Q: What does DFT-PBEsol give for Ge2 Ni1 Ru1 (Pmc2$_{1}$) (biaxially strained by -1.2% in the (001) plane)?
A: The calculated bandgap energy is 0.00 eV.

Task: estimate the DFT-r2SCAN result for Hf1 O8 Ta1 Ti2 (Pmmm) ((001) plane strained biaxially by +1%, remaining dimensions unchanged).
Answer: calculated bandgap energy 0.00 eV

Q: What does r2SCANh give for Bi3 Ge4 Sc1 Te10 (Pm) (biaxially strained by +1.5% in the (001) plane) (remark: doubtful: the step to a band edge, which was taken from another method's bands, may not hold here)?
A: The calculated bandgap energy is 1.07 eV.

Q: What does DFT-HSE06 give for O8 Sn3 Ti1 (Immm)?
A: The calculated bandgap energy is 3.39 eV.